Computed values

Compound, Space group, System, Method, Remark, Surface energy [J/m²]
monoclinic Mg₃ZnO₄ (010) surface, "C2/m, monoclinic", t_film = 6.0 Å, PBE+D3(BJ), doubtful: it includes the strain energy of another functional's geometry, 2.39